First-principles data

Mo (Im-3m, #229), randomly distributed substitutional Cu on Mo sites, 6.0 defects per 100 lattice sites; r²SCAN on PBEsol geometries; rough share of the projected density of states at the Fermi level (on Mo) 96 %; rough share of the projected density of states at the Fermi level (on Cu) 4 %
gaseous SbH2(OtBu), name: (tert-butoxo)dihydridoantimony; binary-encounter-Bethe (BEB) theory on G0W0 levels//ωB97X-D3(BJ) (remark: not checked against measurements); electron energy at the peak of the ionization cross section 70 eV
monoclinic ZrO2 (P21/c), Cl on O's site next to Sc on Zr's site, charge -1, spin 1/2, on the O site with 3 Zr at a mean 2.09 Å, about C1 symmetry, nucleus: Zr with 7 O at 2.03 to 2.30 Å, 4.0 Å from the atom with the most spin; r²SCAN on HSE06 geometries; net spin on the atom (in its Voronoi cell) 0.028 electrons
CaMgSi2O6 in the amorphous state, one H2O molecule, most favorable site in one cell, center to nearest glass atom 2.38 Å before insertion, shortest contact after insertion 1.68 Å for H–O, no thermal motion; r²SCAN+rVV10 (remark: a learned potential made the glass; bonds of the glass change; for the intact gas, which may also react with the glass); harmonic wavenumber of the guest with the glass held still (7th highest mode) 310 cm-1; harmonic wavenumber of the guest with the glass held still (8th highest mode) 180 cm-1; harmonic wavenumber of the guest with the glass held still (9th highest mode) 130 cm-1
Ta (Im-3m, #229), substitutional Zn on the Ta site at the 1/2⟨111⟩ edge dislocation, slip vector 1/2⟨111⟩ on (110), line sense along ⟨112⟩, one defect per 8.0 Å of dislocation length; DFT-PBEsol; distance from Zn to its nearest atom (in the bulk) 2.84 Å; Löwdin charge of Zn (in the bulk) 1.12 e
aqueous cleavage of the Ge-Si bond of Ge(OH)2-Si on an edge of a ten-atom cage cut from silicon and capped with H, as on a (100) face, with Si elsewhere (a cluster model of SiGe) by HF2⁻, explicit solvation by 3 further H2O, 1 mol dm⁻³ etchant, by an associative mechanism; PBE0-D3(BJ)/SMD//B3LYP-D4 (remark: this method missed its lab check; ωB97M-V's barriers for Ge and SiGe are far above those from measured etch rates); Gibbs energy barrier at 25 °C (largest rise from the reactants or any minimum reached first) 116.2 kJ/mol; log10 of the Eyring rate per bond in s⁻¹ (25 °C, 1 mol/L of etchant) -7.6
non-crystalline In–Ga–Zn oxide with [In]:[Ga]:[Zn] = 2:3:1, O atom (bonded to 1 In, 1 Ga and 2 Zn; 3.31 Å from the defect) at an O vacancy holding one H (charge +1; as H on metal; the missing O was bonded to 1 In, 2 Ga and 1 Zn; nearest metals Ga at 2.0 Å, Zn at 2.1 Å, In at 2.3 Å, Ga at 2.4 Å and Ga at 3.4 Å); LAK on r²SCAN geometries (remark: such values missed their lab check; a learned potential made the glass; includes a lasting rearrangement of the glass); quadrupole coupling C_Q of ¹⁷O -1.32 MHz
W(110) clean surface, reaction WCl5 → WCl4* + Cl* (dissociative adsorption), surface supercell of 1.13 nm²; RPBE//r²SCAN+rVV10 (remark: r2SCAN+rVV10 missed its lab check on barriers; a barrierless path may exist; a lower path may exist); activation barrier (from the adsorbed state) 0.38 eV; transition-state energy (relative to the separated reactants) -3.16 eV; reverse barrier 0.39 eV
fluorinated monoclinic HfO2(001), with 7.6 bridging F per nm², F atom (in F3Si; bonded to Si; one of 2 alike) of reacted SiF4 (split into F3Si (on Hf and O) and F (on Hf)), coverage 0.95 per nm²; r²SCAN on r²SCAN+rVV10 geometries (remark: one of several forms of this termination; the surface is metastable, as it has a lower form; other products may be lower); Bader charge of F (ground state) -0.81 e; Bader charge of F (with the core hole, counting its charge) 0.02 e; adsorbate's gain of Bader electrons with the core hole (which overstates the charge transfer) 0.13
intermetallic PtAl2 (Fm-3m, #225), Re diffusing by the vacancy mechanism, occupying the Al lattice site, associated with a missing Al atom; PBEsol on r²SCAN geometries (remark: a structure wasn't relaxed in its final electronic state); magnetic moment of Re (at the transition state) 0 μB
H2O on Ru(0001) with 1.3 dmpd nm⁻² preadsorbed, 1.59 nm² cell, dmpd: 2,4-dimethylpentadienyl; rev-vdW-DF2 (remark: this method missed its lab check on clean surfaces; the clean surface's cell may differ in width); change in adsorption energy from the clean surface (positive if weaker) 0.09 eV
amorphous In-Ga-Zn oxide (In:Ga:Zn = 3:1:1), O atom (bonded to 3 In at 2.10 to 2.16 Å), defect-free, quenched sample 8; r²SCAN with semicore states (remark: such values missed their lab check; a learned potential made the glass); quadrupole coupling C_Q of ¹⁷O 4.79 MHz
low quartz (SiO2), complex formed by an Al atom occupying a Si lattice site and a Sn atom occupying a Si lattice site (Al_Si–Sn_Si), charge 0, spin 1/2, about C1 symmetry, nucleus: Si with 4 O at 1.60 to 1.62 Å, 4.62 Å from the atom with the most spin; PBEsol on HSE06 geometries (remark: HSE06, which gave the structure, may spread the hole too far); net spin on the atom (in its Voronoi cell) 0.000 electrons
WSi2 (tungsten silicide) (I4/mmm, #139), freestanding 4.09 nm (110) film, 18-layer slab at 300 K, current in the [1-1-1] direction, from site projections within atomic spheres; DFT (r2SCAN); share of the ballistic conductance (layer 1 from the top, W/Si) 19.8 %; share of the ballistic conductance (layer 2 from the top, W/Si) 5.6 %; share of the ballistic conductance (layer 3 from the top, W/Si) 4.5 %; share of the ballistic conductance (layer 4 from the top, W/Si) 3.7 %; share of the ballistic conductance (layer 5 from the top, W/Si) 3.1 %; share of the ballistic conductance (layer 6 from the top, W/Si) 3.0 %
intermetallic TiAl (P4/mmm, #123), isolated [110] nanowire with a diameter of 1.14 nm, made, Miller indices of the 4-atom cell, 18 atoms per periodic unit, composition Al9Ti9; PBEsol on rescaled r²SCAN geometries (remark: this method missed its lab check on elements' work functions); work function 4.09 eV
InP (P63mc), wurtzite structure, in tension along [2-1-10], other stresses relaxed; RPBE; true tensile stress (at 30% tensile strain) 9.80 GPa; true tensile stress (at 31.2% tensile strain) 9.78 GPa
Ir(cod) adsorbed on Ir(100), cod: 1,5-cyclooctadiene; r²SCAN+rVV10//rev-vdW-DF2 (remark: the same calculation in rev-vdW-DF2 missed its lab check); formation energy (against Ir(s), CH4(g) and H2(g)) 6.38 eV
β-Si3N4(10-10) slab capped with 4.5 NH2/nm² and 4.5 NH/nm², etch step (*N)SiF3 + HF(g) + H2O(g) → *NH + H2O(g) + SiF4(g) (HF breaking the last Si-N back bond, with H2O as the proton's relay; once the site has reacted with 2 HF; the site also has a dative bond to *NH2), in-plane cell area of 1.32 nm²; HSE06-D3(BJ)//r²SCAN+rVV10 with a ωB97M-V cluster correction (remark: r2SCAN+rVV10 missed its lab check on barriers); activation barrier (from the adsorbed state) 1.24 eV; transition-state energy (relative to the separated reactants) -0.21 eV; reverse barrier (from the adsorbed products) 1.64 eV; overall barrier (largest rise from any state to a later one, desorption included) 1.55 eV
amorphous Ga-Zn oxide (Ga:Zn = 1:2), Zn atom (bonded to 4 O; 2.94 Å from the defect) at an O vacancy holding two H (charge +2; as one H on metal and a hydroxyl; the missing O was bonded to 1 Ga and 3 Zn; nearest metals Zn at 1.7 Å, Zn at 2.0 Å, Zn at 2.9 Å, Ga at 3.0 Å and Zn at 3.1 Å); DFT (r2SCAN) (remark: not checked against measurements; a learned potential made the glass; includes a lasting rearrangement of the glass; without the cell's charged background, about 0.2 eV higher per unit of positive charge; with the core hole its sign may differ); initial-state Zn 1s binding-energy shift (relative to its element's mean in the defect-free film) -0.07 eV; initial-state Zn 1s binding-energy shift (relative to the same atom without the defect) 0.06 eV
single SnS2 sheet placed on a single polar sheet of CuBiP2S6, polar layer strained to fit √3×√3 on 1×1 cells rotated by 30°, upon reversing its dipole from pointing away from SnS2 to pointing toward it; HSE06-D3(BJ) on r²SCAN+rVV10 geometries (remark: not checked against measurements; probably too large, from the D3 term); change in energy -2.87 meV/Å²
gaseous Si(SiCl3)Cl2, name: dichloro(trichlorosilyl)silicon; binary-encounter-Bethe (BEB) theory on G0W0 levels//ωB97X-D3(BJ) (remark: this method missed its lab check); peak total electron-impact ionization cross section 22.5 Å²
the aqueous reaction CH3C(O)OOH + SiF2(OH)(CH2SiH3) → CH3COOH + SiF2(OH)(OCH2SiH3), undissociated molecules at 1 mol/L in pure water, no explicit solvent; LC-ωPBE-D3(BJ)/SMD//B3LYP-D4 (remark: checked against only a few measurements); Gibbs energy of reaction at 25 °C -297.1 kJ/mol
zinc-blende CdTe (F-43m), vacancy of Te next to a vacancy of Te, in its lowest form at each charge; DD-r²SCAN (remark: not checked against measurements); transition level above valence band (+2/0) 1.13 eV; pressure coefficient of the transition level's height above the valence band (+2/0) -186 meV/GPa; pressure coefficient of the transition level's depth below the conduction band (+2/0) 270 meV/GPa
first intermediate in the aqueous cleavage of the Si-N bond of Si(CH3)(OH)2-NHSiH3 (a cluster model of SiCN) by F⁻ with NH4⁺, 3 further explicit waters, etchant at 1 mol/L, its parts already together, associative path; at this point: adduct; ωB97M-V/SMD//B3LYP-D4; Si-N Wiberg bond order (bond to the leaving group) 0.76; intrinsic atomic orbital charge on the central Si 1.75 e; intrinsic atomic orbital charge on the leaving N -1.18 e; Si-F Wiberg bond order (new bond) 0.36